Simulation summary

| compound | symmetry | case | theory | remark | result |
|---|---|---|---|---|---|
| HfW4Zr | F-43m | Cr_{W}, 1 in 16 | DFT (PBE) | - | density of states within about 0.4 eV of the Fermi level 0.504 states/eV per atom |
| GeNi6Pt2Si3 | Pm | - | r2SCAN meta-GGA | doubtful: the average over energy may be far from the value at the Fermi level itself, and can even change the other way | density of states within about 0.4 eV of the Fermi level 0.360 states/eV per atom |
| Mo3W5 | C2/m | - | DFT-LDA | - | density of states within about 0.4 eV of the Fermi level 0.545 states/eV per atom |
| MoN4TaW2 | P-3m1 | tantalum-site vanadium, 1 in 4 | DFT (PBEsol) | - | density of states within about 0.4 eV of the Fermi level 0.434 states/eV per atom |
| SSe3 | Im-3m | - | PBEsol+D3(BJ) | - | density of states within about 0.4 eV of the Fermi level 0.476 states/eV per atom; shear modulus (Hill average) 13.14 GPa; Young's modulus (Hill average) 37.63 GPa; Poisson's ratio (Hill average) 0.432 |
| CoAs | Pnma | (010) surface, 3.5 Å film | DFT (PBE) | - | density of states within about 0.4 eV of the Fermi level 0.754 states/eV per atom; spin polarisation near the Fermi level -4.82 %; largest spin moment on one atom 0.110 μB |
| NbW3S8 | Pmm2 | neutral W vacancy (site 1 of 3), 24-atom cell | PBE+D3(BJ) | - | density of states within about 0.4 eV of the Fermi level 0.550 states/eV per atom |
| Mo3S6Se2Ta | Pm | Br_{S} (site 2 of 6), 1 in 12 | PBE+D3(BJ) | - | density of states within about 0.4 eV of the Fermi level 0.154 states/eV per atom |
| Ag12AuIn3 | Pmmm | Cd_{Ag} (site 5 of 5), 4.17% Cd | WC | - | density of states within about 0.4 eV of the Fermi level 0.291 states/eV per atom |
| Co3NiSi8 | I4/mmm | neutral Si-on-Co antisite (site 2 of 2), 24-atom cell | rev-vdW-DF2 | - | density of states within about 0.4 eV of the Fermi level 0.277 states/eV per atom |
| Cu2NbRu5Ta6 | Pm | Mn_{Ru} (site 3 of 5), 1 in 10 | DFT (PBEsol) | - | density of states within about 0.4 eV of the Fermi level 0.645 states/eV per atom |
| RuIrSi2 | P4/mmm | - | DFT-LDA | - | density of states within about 0.4 eV of the Fermi level 0.640 states/eV per atom |
| Hf2TeSe3 | P3m1 | - | DFT (PBE) | - | density of states within about 0.4 eV of the Fermi level 0.172 states/eV per atom |
| Mo | - | - | DFT (PBEsol) | - | density of states within about 0.4 eV of the Fermi level 0.661 states/eV per atom |
| TaSiAs | P4/nmm | neutral As interstitial, 24-atom cell | DFT-LDA | - | density of states within about 0.4 eV of the Fermi level 0.328 states/eV per atom |
| Ag5CuSn2 | Pm | - | DFT-LDA | - | density of states within about 0.4 eV of the Fermi level 0.261 states/eV per atom |